DFT results

At the PW91 level, hcp iron (remark: doubtful) shows a mean density of states in a window of roughly ±0.2 eV centred on EF of 1.285 states/eV per atom and a Fermi velocity averaged over the Fermi surface of 3.561 10⁵ m/s.
According to PBE, SnGeO4 in I-4m2 (+1.2% uniaxial strain along [001]) has a calculated band gap of 0.92 eV.
At the PET-OMat-S (machine-learned potential) level, Hf2TaTiN4 in Cmmm (remark: without LO-TO splitting) shows a highest-frequency Γ mode without LO–TO splitting of 573 cm⁻¹.
At the r2SCAN level, a sheet of TiSnTaS6 shows a cell length a of 6.221 Å, a mean nearest-neighbour distance of 2.426 Å and a z_max − z_min of the atomic positions of 2.814 Å.
According to PBEsol, KCuI3 in P6_3/mmc has a mean density of states in a window of roughly ±0.2 eV centred on EF of 0.656 states/eV per atom.
According to HSE06@PBE, Al4PAsSb2 in Cm (+2% biaxial strain in the (100) plane, other dimensions held) has a calculated band gap of 0.92 eV.
According to optB88-vdW, RbBr in Pm-3m (+2% biaxial strain in the (001) plane, other dimensions held) has a strain energy Es of 4.104 meV per atom and a half-trace of the in-plane stress tensor (compression negative) of 0.876 GPa.
According to MACE-MPA-0 (machine-learned potential), Hf2ZrTaO8 in Pmm2 (-0.5% biaxial strain in the (001) plane) has a strain energy Es of 1.004 meV per atom and a half-trace of the in-plane stress tensor (compression negative) of -2.882 GPa.
According to rigid-ion Morse (force field), SnGeSi2O8 in Pmmm has a G_Hill of 131.1 GPa and a Hill Young's modulus EH of 340.0 GPa.
According to PBE, Pb2BiVO6 in P4/mmm (remark: not the ground state) has a net magnetic moment μ of 0.10 μ_B/atom.
At the r²SCAN+D3(BJ) level, Hf2TiSe4Te2 in P3m1 (+0.8% biaxial strain in the (0001) plane) (remark: doubtful) shows a mean density of states in a window of roughly ±0.2 eV centred on EF of 0.136 states/eV per atom.
At the PBEsol level, MoCoSi in F-43m (remark: without LO-TO splitting) shows a highest-frequency Γ mode without LO–TO splitting of 331 cm⁻¹.
According to r2SCAN, TiSiN2O in P21 has a cell length a of 5.586 Å, a lattice parameter b of 5.020 Å, a cell parameter along the c axis of 5.657 Å, a D_calc of 2.833 g/cm³, a mean nearest-neighbour distance of 1.710 Å and a conventional unit cell angle β of 117.6 deg.
At the PBE0 level, Sc3In2AlN6 in C2/m shows a calculated band gap of 3.57 eV.
According to r²SCAN+rVV10, TaWSe4 in P-3m1 (-0.5% biaxial strain in the (0001) plane) has a calculated band gap of 0.00 eV.
At the r2SCAN level, HfMoCN in P3m1 (remark: doubtful) shows an E_form of -0.60 eV atom⁻¹.